DFT results

Task: estimate the r²SCAN+rVV10 result for PtN2Se2 (C2/m).
Answer: formation enthalpy -0.26 eV per atom